Calculated properties

At the r2SCAN-D4//ωB97X-D3(BJ) level, the gas-phase dissociation AsCl2(NEt2) → AsCl2 + NEt2 (remark: not checked against measurements) shows an energy required to break the bond at T = 0 K of 2.30 eV. At the rev-vdW-DF2//r2SCAN+rVV10 level, an inhibitor layer of pivalic acid (bound by tBuCOOH + OH* → C5H9O2* + H2O) on amorphous Al2O3 with 7.2 OH per nm² (1.11 nm² cell) (remark: r2SCAN+rVV10 missed its lab check on layers' densities and losses; one patch of a glass that a learned potential made; the slab has a lower form) shows a coverage at saturation, defined by site exhaustion or by further molecules gaining over 1.0 eV less than the first of 3.6 molecules per nm². According to TASK, oxygen interstitial near the heterointerface of an amorphous Al2O3 film on amorphous InGa3Zn2O8 (site in a-Al2O3 at 2.9 Å from interface no. 2, bound to 2 O in the +2 state and to 3 Al in the -2 state) (remark: one site in one model; shallow levels aren't counted) has a stable charge state at the a-InGa3Zn2O8 VBM of 1 e and a stable charge state with the Fermi level at the conduction band minimum of a-InGa3Zn2O8 of -2 e. At the r²SCAN level, interstitial F in amorphous In-Ga-Zn oxide (In:Ga:Zn = 3:1:1) (at a site where it rests at charge -1 as a fluoride ion, with F bonded to In at 2.23 Å, In at 2.34 Å, In at 2.53 Å, Fermi level at the conduction band minimum, against ½F2) (remark: a learned potential made the glass; not checked against measurements; one site in one model) shows an E_form, charge state -1 of -2.96 eV.